{"compound": "BaMgS2", "space_group": "Pnma", "method": "diffusion Monte Carlo on cohesion (with LDA's fixed nodes, against r2SCAN+rVV10)", "DMC correction to E_coh [eV atom⁻¹]": -0.23}
{"compound": "rock-salt ILi", "method": "diffusion Monte Carlo on cohesion (with LDA's fixed nodes, against r2SCAN)", "DMC correction to E_coh [eV atom⁻¹]": 0.11}
{"compound": "orthorhombic F3O4SSb", "space_group": "P2_12_12_1", "method": "diffusion Monte Carlo on cohesion (with LDA's fixed nodes, against r2SCAN+rVV10)", "DMC correction to E_coh [eV atom⁻¹]": -0.09}
{"compound": "triclinic BaF12Sb2", "space_group": "P-1", "method": "diffusion Monte Carlo on cohesion (with LDA's fixed nodes, against r2SCAN+rVV10)", "DMC correction to E_coh [eV atom⁻¹]": -0.11}